Computed values

| formula | space group | theory | result |
|---|---|---|---|
| NaPH2 (sodium dihydrogen phosphide) | Imm2, no. 44 | r²SCAN | computed band gap 2.20 eV |
| InB3As2SbP | Pm, no. 6 | DFT-LDA | volume 18.1 Å³/atom |